1. AuAg4 in Immm: MACE-MPA-0 (machine-learned potential) formation energy -0.03 eV per atom
2. Na2ZnGeSe4 in Pc: optB88-vdW (remark: doubtful: it includes the strain energy of another functional's geometry) formation energy -0.73 eV per atom
3. K2PdS2 in Cmc2_1: PET-OMAD-S (machine-learned potential) formation energy -0.93 eV per atom
4. Ta2VCN2 in Ama2: DFT (PBEsol) formation energy -0.89 eV per atom
5. Zn2SnO4 in Pbam: DFT (PBEsol) formation energy -1.55 eV per atom
6. Cu2SnS2Se in Cmc2_1: PET-OMat-S (machine-learned potential) formation energy -0.32 eV per atom
7. KNaTl2Si2 in P4mm: PET-OMat-S (machine-learned potential) formation energy 0.20 eV per atom
8. LiZnCl3 in Cmc2_1: vdW-DF2 formation energy -1.67 eV per atom
9. Y4ScAlN6 in C2/m: HSE06 hybrid DFT formation energy -1.61 eV per atom
10. Rh8CoNi in P2/m: DFT (PBEsol) formation energy 0.03 eV per atom
11. Cu2GaAsSe4 in I-42m: DFT (PBEsol) formation energy -0.19 eV per atom
12. Hf3ZrTi2Au3Cu3 in Cmm2: SevenNet-0 (machine-learned potential) formation energy -0.33 eV per atom
13. Sr2AuP in R3m: DFT (PBEsol) formation energy -0.81 eV per atom
14. Ca2Ga3Al in Cm: DFT (PBEsol) formation energy -0.49 eV per atom
15. ScRhSe in F-43m: SCAN+rVV10 formation energy -1.16 eV per atom
16. Ta2SiGe3 in C2: DFT-LDA (remark: doubtful: it includes the strain energy of another functional's geometry) formation energy -0.31 eV per atom
17. Ba3SiO in Imma: PBEsol+D3(BJ) (remark: doubtful: it includes the strain energy of another functional's geometry) formation energy -1.46 eV per atom
18. HfZrPd3Ag in Imm2: AM05 formation energy -0.66 eV per atom
19. BAl3P3Sb in Amm2: SOGGA formation energy -0.20 eV per atom
20. Ac4N2O3 in C2/m: DFT (PBEsol) formation energy -2.27 eV per atom
21. GaAlAs2 in P21/m: PET-OMAD-S (machine-learned potential) formation energy -0.19 eV per atom
22. MgCdTe2 in Pmc2_1: r2SCAN meta-GGA formation energy -0.81 eV per atom
23. Ag5H4F in C2/m: HSE06 hybrid DFT (remark: doubtful: it includes the strain energy of another functional's geometry) formation energy 0.01 eV per atom
24. CrCo2 in P6_3/mmc: DFT (PBEsol) formation energy 0.07 eV per atom
25. BiSbO4 in Cm: DFT-LDA (remark: doubtful: it includes the strain energy of another functional's geometry) formation energy -1.56 eV per atom
26. Ba2NiSbO6 in Fm-3m: HSE06 hybrid DFT formation energy -1.85 eV per atom
27. Zr3VN2 in Amm2: MS-PBEl (remark: doubtful: it includes the strain energy of another functional's geometry) formation energy -1.06 eV per atom
28. Zr2PdN in P6_3/mmc: PET-MAD-S 1.6 (machine-learned potential) formation energy -1.21 eV per atom
29. Ca2HgZnS4 in R3m: DFT-LDA formation energy -1.21 eV per atom
30. Be2Si2PSb3 in C2: rVV10 (remark: doubtful: it includes the strain energy of another functional's geometry) formation energy 0.02 eV per atom
31. Rb3LaCl6 in R-3: r2SCAN meta-GGA formation energy -2.46 eV per atom
32. HfTa2W3C6 in P4mm: DFT-LDA (remark: doubtful: it includes the strain energy of another functional's geometry) formation energy -0.30 eV per atom